Calculated properties

Pt incorporated on the Ga sublattice in Heusler FeCo₂Ga (1 of 8 replaced) was studied in PBEsol, where its substitutional energy equals 1.15 eV.